DFT results

Compound & Case & Method & Remark & ²⁷Al isotropic hyperfine coupling constant [MHz] & Axial part b of the aluminum-27 hyperfine interaction (A∥ = A$_{iso}$ + 2b) [MHz] \\
\hline
AlN & Re-for-Al substitution (Re$_{Al}$), charge +3, spin 1/2, about Cs symmetry, nucleus: Al with 4 N at 1.84 to 1.98 Å, 3.22 Å from the atom with the most spin, mean of 2 alike & PBEsol on HSE06 geometries & the isotropic part lacks core polarization & 21.2 & 2.59 \\